{"formula": "As dangling bond backed by one each of As, Ga and In, with an OH group added, near the interface of Al₂O₃ on As-terminated In₀.₅Ga₀.₅As(001)", "case": "1.3 Å into the In0.5Ga0.5As from interface 2, the lower As-terminated (001) face of In0.5Ga0.5As against Al2O3", "xc": "TASK", "remark": "one site in one model; one charge is only metastable; a lower structure may be missing; the passivant also bonds to other atoms; the passivant doesn't stay bonded at the defect; the defect moves or rebonds away from this site; its depth differs with its charge; the same calculation in HSE06 missed its lab check", "(0/-2) charge transition level above the VBM of In₀.₅Ga₀.₅As [eV]": -0.12}
{"formula": "A-type lanthanum sesquioxide", "case": "cobalt at the lanthanum position, net spin 3 μB at charge -1 and 2 μB at charge -2, in a metastable form at charge -2", "xc": "DD-r2SCAN", "remark": "it has rearranged away from the named sites; the carrier changes its orbital on the way; a real capture probably passes through an excited state; one vibration describes it poorly; the host also self-traps holes; from an extrapolated curve; such barriers missed their lab check, and real ones can be far lower", "Marcus-theory energy barrier to hole capture, initial charge -2 [eV]": 1.61}